Computed values

- CdS in F-43m, (110) surface, 18.7 Å slab, relaxed in the 1×1 cell, cut between atomic planes 2.08 Å apart, with Cd and S outermost on both sides, for the Cd atom 2.12 Å below the outermost atom: r²SCAN out-of-plane displacement Δz from the bulk site (positive outward) 0.10 Å, in-plane shift Δr_∥ from the bulk lattice site 0.00 Å, net Bader charge 0.90 e, nearest Cd–S separation 2.52 Å
- MgAl2O4 in Fd-3m, (311) surface, spinel structure, 14.6 Å slab, relaxed in the 1×1 cell, a cut that shares one atomic plane's atoms between the two sides, with O outermost on both sides, on one of the slab's two faces, for the outermost O atom: r²SCAN (remark: may depend on the slab's thickness) displacement along the surface normal from the bulk site, outward positive, maximum of 2 distinct values 0.17 Å, Δr_∥ from the bulk site, the larger of its 2 distinct values 0.77 Å, net Bader charge -1.63 e
- TiO2 in P42/mnm, (001) surface, rutile-type structure, 17.7 Å slab, relaxed in the 1×1 cell, cut between atomic planes 1.48 Å apart, with Ti and O outermost on both sides, for the outermost O atom: r²SCAN (remark: may depend on the slab's thickness) out-of-plane displacement Δz from the bulk site (positive outward) 0.08 Å, in-plane shift Δr_∥ from the bulk lattice site 0.12 Å, net Bader charge -1.14 e, nearest O–Ti separation 1.848 Å
- beryllium selenide (BeSe) in F-43m, (100)-oriented surface, slab thickness 18.1 Å, surface cell 1×1, ions relaxed, plane spacing d = 1.29 Å at the cut, as-cut terminations Se and Be, Be side, Se atom at depth 1.16 Å (outermost atom at 0): r²SCAN (remark: may depend on the slab's thickness) out-of-plane displacement Δz from the bulk site (positive outward) 0.01 Å, in-plane shift Δr_∥ from the bulk lattice site 0.00 Å, net Bader charge -1.78 e, nearest Se–Be separation 2.165 Å, local magnetic moment 0.04 Bohr magnetons
- Ni in Fm-3m, [11-2]-oriented open step edge on the (111) face, vicinal (243), 7.3 Å terraces, step height 1 ML, no reconstruction, Ni site with CN = 10 for r_cut = 2.94 Å: PBEsol displacement Δz from the ideal bulk site along the outward normal of the vicinal surface 0.04 Å, average change from bulk in the lengths of bonds to neighboring atoms -0.2 %, centre of the occupied d band (ε_d − E_F) -1.91 eV, local magnetic moment 0.66 Bohr magnetons
- V in Im-3m, (110)-oriented surface, 16.9 Å thick slab, relaxed (1×1) surface, cleaved between atomic layers 2.11 Å apart, V atom 1.99 Å below the topmost atom: r²SCAN (remark: r2SCAN probably overstates the clean faces' magnetism) out-of-plane displacement Δz from the bulk site (positive outward) -0.01 Å, in-plane shift Δr_∥ from the bulk lattice site 0.00 Å, net Bader charge 0.09 e, nearest-neighbour V-V distance 2.49 Å, local magnetic moment 0.09 Bohr magnetons
- Co in P63/mmc, [-12-10] step on the (10-10) surface, one-layer step derived from non-reconstructed vicinal (20-21), 7.9 Å terraces capped by a narrowly spaced plane pair, second most energetically favorable edge termination at the PBEsol level, its lowest-coordination site being Co with 6 nearest neighbors, mean value for Co atoms having 10 neighbors inside a 2.92 Å radius: PBEsol displacement Δz from the ideal bulk site along the outward normal of the vicinal surface 0.02 Å, average change from bulk in the lengths of bonds to neighboring atoms -0.4 %, centre of the occupied d band (ε_d − E_F) -2.16 eV, local magnetic moment 1.67 Bohr magnetons
- titanium aluminum carbide (Ti2AlC) in P63/mmc, (10-10)-oriented surface, MAX-phase structure, 15.9 Å slab, relaxed in the 1×1 cell, a corrugated cut whose sides interlock by 0.88 Å, with Al outermost on both sides, for the outermost Al atom: r²SCAN (remark: r2SCAN probably overstates the clean faces' magnetism) out-of-plane displacement Δz from the bulk site (positive outward) -0.42 Å, in-plane shift Δr_∥ from the bulk lattice site 0.00 Å, net Bader charge -0.70 e, nearest Al–Ti separation 2.81 Å
- Ir in Fm-3m, kink in the A step (close-packed, with a square microfacet) on the (111) surface, unreconstructed, from the vicinal (9 7 13) surface with kinks 6.8 Å apart and terraces 9.1 Å wide, for the Ir atom with 7 neighbours within 3.25 Å: PBEsol displacement Δz from the ideal bulk site along the outward normal of the vicinal surface -0.15 Å, average change from bulk in the lengths of bonds to neighboring atoms -2.6 %, centre of the occupied d band (ε_d − E_F) -2.92 eV
- molybdenum carbide (MoC) in P-6m2, (10-10)-oriented surface, WC-type, 17.7 Å thick, relaxed p(1×1) cell, d(cut) = 1.68 Å, C termination opposite Mo termination, Mo side, Mo at 0.39 Å below the surface-most atom: r²SCAN out-of-plane displacement Δz from the bulk site (positive outward) -0.38 Å, in-plane shift Δr_∥ from the bulk lattice site 1.41 Å, net Bader charge 1.20 e, nearest Mo–C separation 2.063 Å